Calculated properties

Crystal; Space group; Functional; Remark; Result; measured
TaBO4; No. 141; r2SCAN; -; "electronic contribution to the dielectric constant 4.78; lattice contribution to the permittivity ε_latt 9.56; RI 2.19; double refraction 0.005; optical reflectivity at photon energies below Eg 0.139; high-frequency polarizability α∞ 7.06 Å³ per formula unit"; -
MgFeGe2O6; No. 15; HSE06; -; "electronic contribution to the dielectric constant 3.40; RI 1.85; double refraction 0.046; optical reflectivity at photon energies below Eg 0.088; high-frequency polarizability α∞ 11.8 Å³ per formula unit"; -
CuAl5Se8; C2; r2SCAN; -; "electronic contribution to the dielectric constant 5.91; lattice contribution to the permittivity ε_latt 2.46; RI 2.43; double refraction 0.012; optical reflectivity at photon energies below Eg 0.174; high-frequency polarizability α∞ 49.6 Å³ per formula unit"; -
Sb2TeS5; Cmcm; r2SCAN and r2SCAN+rVV10; has imaginary modes; "electronic contribution to the dielectric constant 16.1; RI 4.02; double refraction 3.033; optical reflectivity at photon energies below Eg 0.362; high-frequency polarizability α∞ 47.6 Å³ per formula unit; highest longitudinal-optic (LO) polar mode frequency 374 cm^-1"; -
Cu2MnGeS4; Pmn21; r2SCAN and PBEsol+U; -; "electronic contribution to the dielectric constant 8.56; lattice contribution to the permittivity ε_latt 1.93; RI 2.93; double refraction 0.162; optical reflectivity at photon energies below Eg 0.241; high-frequency polarizability α∞ 26.0 Å³ per formula unit"; -
AgInSnTe4; No. 82; r2SCAN and r2SCAN+rVV10; -; "electronic contribution to the dielectric constant 10.6; lattice contribution to the permittivity ε_latt 2.73; RI 3.26; double refraction 0.029; optical reflectivity at photon energies below Eg 0.281; high-frequency polarizability α∞ 43.4 Å³ per formula unit"; -
AgCd2GaO4; No. 121; HSE06; -; "electronic contribution to the dielectric constant 4.33; RI 2.08; double refraction 0.036; optical reflectivity at photon energies below Eg 0.123; high-frequency polarizability α∞ 14.9 Å³ per formula unit"; -
YCuOS; P4/nmm; HSE06; -; "electronic contribution to the dielectric constant 5.92; RI 2.43; double refraction 0.180; optical reflectivity at photon energies below Eg 0.174; high-frequency polarizability α∞ 8.98 Å³ per formula unit"; -
Li5VO(PO4)2; Ibam; r2SCAN+U and HSE06; has imaginary modes; "electronic contribution to the dielectric constant 2.93; RI 1.71; double refraction 0.146; optical reflectivity at photon energies below Eg 0.069; high-frequency polarizability α∞ 15.5 Å³ per formula unit; highest longitudinal-optic (LO) polar mode frequency 1137 cm^-1"; -
BaCuScSe3; No. 63; HSE06; -; "electronic contribution to the dielectric constant 7.00; RI 2.65; double refraction 0.227; optical reflectivity at photon energies below Eg 0.204; high-frequency polarizability α∞ 23.1 Å³ per formula unit"; -
CaLaGaO4; Pnma; HSE06; -; "electronic contribution to the dielectric constant 3.30; RI 1.82; double refraction 0.015; optical reflectivity at photon energies below Eg 0.084; high-frequency polarizability α∞ 11.2 Å³ per formula unit"; -
LaSnF7; P21; r2SCAN; -; "electronic contribution to the dielectric constant 2.16; lattice contribution to the permittivity ε_latt 4.36; RI 1.47; double refraction 0.011; optical reflectivity at photon energies below Eg 0.036; high-frequency polarizability α∞ 10.1 Å³ per formula unit"; -
Ca4MgAl2Si3O14; No. 1; r2SCAN; -; "electronic contribution to the dielectric constant 2.79; lattice contribution to the permittivity ε_latt 7.57; RI 1.67; double refraction 0.006; optical reflectivity at photon energies below Eg 0.063; high-frequency polarizability α∞ 27.0 Å³ per formula unit"; Ca4MgAl2Si3O14 (phase not stated): refractive index = 1.652 (at 589 nm, along c)
BaYAuTe2S; No. 63; HSE06; -; "electronic contribution to the dielectric constant 7.88; RI 2.81; double refraction 0.083; optical reflectivity at photon energies below Eg 0.225; high-frequency polarizability α∞ 28.5 Å³ per formula unit"; -
SrTiSiO5; C2/c; r2SCAN; -; "electronic contribution to the dielectric constant 4.13; RI 2.03; double refraction 0.230; optical reflectivity at photon energies below Eg 0.116; high-frequency polarizability α∞ 11.9 Å³ per formula unit; highest longitudinal-optic (LO) polar mode frequency 983 cm^-1"; -
BeSnN2; No. 33; r2SCAN; -; "electronic contribution to the dielectric constant 6.05; lattice contribution to the permittivity ε_latt 5.49; RI 2.46; double refraction 0.069; optical reflectivity at photon energies below Eg 0.178; high-frequency polarizability α∞ 6.55 Å³ per formula unit"; -